Ga2AlN3 (P-3m1) by rSCAN -> atomic volume 9 Å3/atom
intermetallic TaTiCo6 (P-6m2) by r2SCAN -> atomic volume 11 Å3/atom
Sc3AlN4 (I4/mmm) by LAK -> computed VBM–CBM gap 1.0 eV
magnesium beryllium selenide (MgBeSe2) (P3m1) by PBE -> computed VBM–CBM gap 2.5 eV
C (Fd-3m), +1.6% biaxial strain in the (001) plane, other dimensions held by GW (G₀W₀@PBE) -> computed VBM–CBM gap 5.0 eV; vs expt.: unstrained C (diamond, Fd-3m): band gap = 5.4 eV (0 K)
niobium tungsten silicide (NbWSi4) (P4/mmm) by PBEsol (remark: doubtful) -> free-carrier plasma energy in the c direction 2.284 eV
PtAl3 (P-6m2) by PBEsol (remark: without LO-TO splitting) -> top zone-centre optical mode 345 cm-1
niobium tantalum carbide (NbTa2C3) (P-3m1) by r2SCAN -> lowest optical phonon frequency at Γ (imaginary shown as negative) 101.6 cm-1